Computed values

formula; space group; case; theory; remark; result
V2Al3; P4/m; (100) surface, 9.0 Å film; HSE; -; DOS near EF (about ±0.2 eV) 0.466 states/eV per atom
TaNbWSi6; Fmm2, no. 42; -; HSE03; -; DOS near EF (about ±0.2 eV) 0.225 states/eV per atom
ZrNiBi; Cmcm, no. 63; atomically thin sheet, 1L nanosheet; r2SCAN+rVV10; -; DOS near EF (about ±0.2 eV) 0.532 states/eV per atom
Hf2GaN; P6_3/mmc, no. 194; (10-10) slab, 11.0 Å thick; GGA-PBEsol; -; DOS near EF (about ±0.2 eV) 0.535 states/eV per atom
Ta2NbMo3; P4/mmm; -; WC; -; DOS near EF (about ±0.2 eV) 0.657 states/eV per atom
ordered MgZr0.5Ti0.5; -; (110) slab, approximately 8 Å thick, with Li on the outermost Mg sites; HSE; doubtful: the cells may be in different spin or electronic states, so their differences needn't come from the stated change; DOS near EF (about ±0.2 eV) 0.587 states/eV per atom
ScHfAg4; P4/mmm; (110) surface, 9.9 Å film; r2SCAN+SOC; -; DOS near EF (about ±0.2 eV) 0.656 states/eV per atom
NiCuS4; C2/c; sheet, 2 layers; LDA; doubtful: the average over energy may be far from the value at the Fermi level itself, and can even change the other way; DOS near EF (about ±0.2 eV) 0.586 states/eV per atom
Ta4Pd; Fmmm, no. 69; (001) slab, 11.1 Å thick; rev-vdW-DF2; -; DOS near EF (about ±0.2 eV) 0.978 states/eV per atom
TaRhNiZn; I-4m2, no. 119; (100) slab, 3.9 Å thick; GGA-PBEsol; -; DOS near EF (about ±0.2 eV) 0.625 states/eV per atom
silver (Ag); -; (311) slab, approximately 10 Å thick, with Pd on the outermost Ag sites; r²SCAN; -; DOS near EF (about ±0.2 eV) 0.350 states/eV per atom
Ti4CoAl3; Cm; -; r²SCAN; -; DOS near EF (about ±0.2 eV) 0.876 states/eV per atom
NiCu2Sn4; C2/m; (010) surface, 10.3 Å film; GGA-PBEsol; -; DOS near EF (about ±0.2 eV) 0.413 states/eV per atom
Cu5Al; P-62m, no. 189; -; rVV10; -; DOS near EF (about ±0.2 eV) 0.283 states/eV per atom
aluminum (Al); P4_132, no. 213; (001) slab, 10.4 Å thick; r2SCAN+D4; -; DOS near EF (about ±0.2 eV) 0.406 states/eV per atom
BaAl2Ge2; I4/mmm, no. 139; -; vdW-DF2; -; DOS near EF (about ±0.2 eV) 0.203 states/eV per atom
BaRuP; P4/nmm, no. 129; (101) slab, 14.9 Å thick; vdW-DF3-opt2; -; DOS near EF (about ±0.2 eV) 0.681 states/eV per atom
TaNbC2; R3m; (11-20) surface, 9.3 Å film; HSE; -; DOS near EF (about ±0.2 eV) 0.202 states/eV per atom
V4GaGeC2; P-6m2, no. 187; -; HSE12; -; DOS near EF (about ±0.2 eV) 0.259 states/eV per atom
Nb2W2Mo3; C2/m, no. 12; (001) slab, 14.1 Å thick; SG4; -; DOS near EF (about ±0.2 eV) 0.719 states/eV per atom
rutile-type iridium oxide; -; (100) slab, 6.7 Å thick; LDA; -; DOS near EF (about ±0.2 eV) 0.767 states/eV per atom
Hf4NiGe4; C2/m, no. 12; (110) slab, 6.9 Å thick; GGA-PBEsol; -; DOS near EF (about ±0.2 eV) 0.742 states/eV per atom
PtAl3; Pnma, no. 62; (010) slab, 11.5 Å thick; HSE12s; -; DOS near EF (about ±0.2 eV) 0.230 states/eV per atom
MgLaPt4Al2; R-3m, no. 166; (11-20) slab, 8.6 Å thick; r2SCAN+rVV10; -; DOS near EF (about ±0.2 eV) 0.412 states/eV per atom
MgScGa; Pnma; (001) surface, 4.1 Å film; GGA-PBEsol; -; DOS near EF (about ±0.2 eV) 1.220 states/eV per atom
MnPt2Cu6; C2/m, no. 12; -; HSEsol; not the ground state; "DOS near EF (about ±0.2 eV) 0.250 states/eV per atom; spin polarization P close to the Fermi level -5.12 %; largest atomic spin magnetic moment 4.248 μB"
Ca3Pt4Ga2; C2/m; -; HSEsol; doubtful; DOS near EF (about ±0.2 eV) 0.372 states/eV per atom
ordered In0.6Ga0.4Te; I4/mmm, no. 139; -; r2SCAN-L; -; DOS near EF (about ±0.2 eV) 0.434 states/eV per atom
CaMgSb; I4/mmm, no. 139; (100) slab, 8.8 Å thick; r2SCAN+SOC; -; DOS near EF (about ±0.2 eV) 0.336 states/eV per atom
Pt2ZnSi2; C2/m, no. 12; (110) slab, 16.5 Å thick; GGA-PBEsol; -; DOS near EF (about ±0.2 eV) 0.272 states/eV per atom
La3Bi2Se; -; (10-10) slab, thickness ≈ 12 Å, indices referred to the ordered cell, Sb substituted for the outermost Bi; GGA-PBEsol; -; DOS near EF (about ±0.2 eV) 0.724 states/eV per atom
V3W3Ge2; R32, no. 155; (10-10) slab, 5.9 Å thick; vdW-DF3-opt2; -; DOS near EF (about ±0.2 eV) 1.066 states/eV per atom